At the r2SCAN meta-GGA level, the (1 0 1) tetragonal Ir3Ge surface (I4/mcm) (outermost layer Ir, subsurface IrGe) shows a tensile surface stress averaged over directions of 4.1 N/m.